compound  symmetry  method  density of states within about 0.4 eV of the Fermi level [states/eV per atom]
La2GaSi3  C2, monoclinic  HSE  0.313